{"formula": "the reaction Mo((CH3)3CN)2Cl2* → Mo((CH3)3CN)2Cl* + Cl* on Mo(110) precovered with 3.4 C2H5 per nm²", "case": "1.75 nm² cell", "xc": "harmonic transition-state theory on RPBE//rev-vdW-DF2", "remark": "it may split as it lands; the saddle has no imaginary mode on a rigid slab; may be too fast, as any rise to the separated fragments isn't counted", "log10 of the forward rate constant in s⁻¹ (200 °C)": 11.9, "log10 of the forward rate constant in s⁻¹ (300 °C)": 12.0, "log10 of the forward rate constant in s⁻¹ (400 °C)": 12.0}
{"formula": "reaction Rh(acac)(cod)* → Rh(acac)* + cod* on Rh(211) precovered with 1.1 acac per nm²", "case": "1.78 nm² cell, acac: acetylacetonate, cod: 1,5-cyclooctadiene", "xc": "harmonic transition-state theory on optB88-vdW//rev-vdW-DF2", "remark": "the same calculation in rev-vdW-DF2 missed its lab check on clean surfaces' barriers; the barrier may be far too high, as the path may not begin at the reactant's lowest pose; close to its periodic image, so may depend on the cell's size; DFT didn't follow the whole path; may be too fast, as any rise to the separated fragments isn't counted", "log10 of the forward rate constant in s⁻¹ (200 °C)": 2.5, "log10 of the forward rate constant in s⁻¹ (300 °C)": 4.4, "log10 of the forward rate constant in s⁻¹ (400 °C)": 5.8, "log10 of the reaction probability per collision from the gas (300 °C, if the layer doesn't block it)": 0.0}
{"formula": "H2O2* dissociation to OOH* + H* on PF3/Ir(111) with 2.9 PF3 species/nm²", "case": "lateral cell area: 1.03 nm²", "xc": "harmonic transition-state theory on r2SCAN+rVV10//rev-vdW-DF2", "remark": "the same calculation in rev-vdW-DF2 missed its lab check on clean surfaces' barriers; may be too fast, as any rise to the separated fragments isn't counted; a reactant or product has no intact minimum; further bonds break past the saddle", "log10 of the forward rate constant in s⁻¹ (200 °C)": 7.2, "log10 of the forward rate constant in s⁻¹ (300 °C)": 8.1, "log10 of the forward rate constant in s⁻¹ (400 °C)": 8.8}
{"formula": "Hf(CH3)(ads) → Hf(ads) + CH3(ads) on HfN(100) with mixed Hf/N termination", "xc": "harmonic transition-state theory on RPBE//rev-vdW-DF2", "log10 of the forward rate constant in s⁻¹ (200 °C)": 1.1, "log10 of the forward rate constant in s⁻¹ (300 °C)": 3.2, "log10 of the forward rate constant in s⁻¹ (400 °C)": 4.6, "log10 of the backward rate constant in s⁻¹ (300 °C, per site at unit coverages)": 6.4}